{"compound": "tetragonal La2BiTe3", "space_group": "No. 115", "system": "spin-orbit: if heavy", "method": "the Boltzmann equation for a metal (r2SCAN, scaled by Ziman's formula, with PBEsol's spin-orbit correction)", "phonon-limited resistivity at 77 K from the Ziman formula (r2SCAN, including any spin-orbit correction) [μΩ-cm]": 7.40}
{"compound": "rhombohedral OsWRe2O12", "space_group": "No. 166", "system": "spin-orbit: if heavy", "method": "the Boltzmann equation for a metal (r2SCAN, scaled by Ziman's formula, with PBEsol's spin-orbit correction)", "phonon-limited resistivity at 77 K from the Ziman formula (r2SCAN, including any spin-orbit correction) [μΩ-cm]": 1.39}
{"compound": "cubic Hf3TiRu4", "space_group": "No. 229", "system": "spin-orbit: if heavy", "method": "the Boltzmann equation for a metal (r2SCAN, scaled by Ziman's formula, with PBEsol's spin-orbit correction)", "phonon-limited resistivity at 77 K from the Ziman formula (r2SCAN, including any spin-orbit correction) [μΩ-cm]": 0.80}
{"compound": "rhombohedral Zr2CI2", "space_group": "No. 166", "method": "the Boltzmann equation for a metal (r2SCAN, scaled by Ziman's formula, with PBEsol's spin-orbit correction)", "phonon-limited resistivity at 77 K from the Ziman formula (r2SCAN, including any spin-orbit correction) [μΩ-cm]": 5.11}
{"compound": "orthorhombic PdPtBe4", "space_group": "No. 31", "system": "spin-orbit: if heavy", "method": "the Boltzmann equation for a metal (r2SCAN, scaled by Ziman's formula, with PBEsol's spin-orbit correction)", "phonon-limited resistivity at 77 K from the Ziman formula (r2SCAN, including any spin-orbit correction) [μΩ-cm]": 2.34}
{"compound": "Li3Pt4Ge", "space_group": "I4/mmm", "system": "spin-orbit: if heavy", "method": "the Boltzmann equation for a metal (r2SCAN, scaled by Ziman's formula, with PBEsol's spin-orbit correction)", "phonon-limited resistivity at 77 K from the Ziman formula (r2SCAN, including any spin-orbit correction) [μΩ-cm]": 0.79}
{"compound": "CaHf3B8", "space_group": "P6/mmm", "system": "spin-orbit: if heavy", "method": "the Boltzmann equation for a metal (r2SCAN, scaled by Ziman's formula, with PBEsol's spin-orbit correction)", "phonon-limited resistivity at 77 K from the Ziman formula (r2SCAN, including any spin-orbit correction) [μΩ-cm]": 0.80}
{"compound": "Sc3BiAs2", "space_group": "P-3m1", "system": "spin-orbit: if heavy", "method": "the Boltzmann equation for a metal (r2SCAN, scaled by Ziman's formula, with PBEsol's spin-orbit correction)", "phonon-limited resistivity at 77 K from the Ziman formula (r2SCAN, including any spin-orbit correction) [μΩ-cm]": 5.37}
{"compound": "tetragonal Ta3Ga2", "space_group": "No. 127", "system": "spin-orbit: if heavy", "method": "the Boltzmann equation for a metal (r2SCAN, scaled by Ziman's formula, with PBEsol's spin-orbit correction)", "phonon-limited resistivity at 77 K from the Ziman formula (r2SCAN, including any spin-orbit correction) [μΩ-cm]": 3.13}
{"compound": "trigonal Rb2Au5In8", "space_group": "No. 164", "system": "spin-orbit: if heavy", "method": "the Boltzmann equation for a metal (r2SCAN, scaled by Ziman's formula, with PBEsol's spin-orbit correction)", "phonon-limited resistivity at 77 K from the Ziman formula (r2SCAN, including any spin-orbit correction) [μΩ-cm]": 7.04}
{"compound": "tetragonal CaW4C4", "space_group": "No. 87", "system": "spin-orbit: if heavy", "method": "the Boltzmann equation for a metal (r2SCAN, scaled by Ziman's formula, with PBEsol's spin-orbit correction)", "phonon-limited resistivity at 77 K from the Ziman formula (r2SCAN, including any spin-orbit correction) [μΩ-cm]": 24.79}
{"compound": "trigonal YTa2C3", "space_group": "No. 164", "system": "spin-orbit: if heavy", "method": "the Boltzmann equation for a metal (r2SCAN, scaled by Ziman's formula, with PBEsol's spin-orbit correction)", "phonon-limited resistivity at 77 K from the Ziman formula (r2SCAN, including any spin-orbit correction) [μΩ-cm]": 4.33}